First-principles data

1. rhombohedral HfNbC2 [R-3m], (10-14) face: learned potential, on a structure that it relaxed and DFT didn't adsorption energy of CO predicted by a machine-learned interatomic potential on its own optimized structure, with no DFT optimization -0.66 eV
2. Heusler LiIrGa2, (111) face: learned potential, on a structure that it relaxed and DFT didn't adsorption energy of CO predicted by a machine-learned interatomic potential on its own optimized structure, with no DFT optimization -0.95 eV
3. tetragonal Cu2TaPdTe4 [P-42m], (001) face: learned potential, on a structure that it relaxed and DFT didn't adsorption energy of CO predicted by a machine-learned interatomic potential on its own optimized structure, with no DFT optimization -1.23 eV
4. monoclinic WAl3 [C2/m], (010) face, slab: large: learned potential, on a structure that it relaxed and DFT didn't adsorption energy of CO predicted by a machine-learned interatomic potential on its own optimized structure, with no DFT optimization -0.78 eV
5. hexagonal Mo3Ge2N2 [P-6m2], (0001) face: learned potential, on a structure that it relaxed and DFT didn't adsorption energy of CO predicted by a machine-learned interatomic potential on its own optimized structure, with no DFT optimization -0.10 eV
6. tetragonal MgTiON [P4/nmm], (001) face, slab: large: learned potential, on a structure that it relaxed and DFT didn't adsorption energy of CO predicted by a machine-learned interatomic potential on its own optimized structure, with no DFT optimization -0.58 eV
7. pyrite-type PtBi2 [Pa-3], (100) surface: learned potential, on a structure that it relaxed and DFT didn't adsorption energy of CO predicted by a machine-learned interatomic potential on its own optimized structure, with no DFT optimization -0.57 eV
8. orthorhombic NbRh4Zn5 [Cmmm], (010) face: learned potential, on a structure that it relaxed and DFT didn't adsorption energy of CO predicted by a machine-learned interatomic potential on its own optimized structure, with no DFT optimization -0.20 eV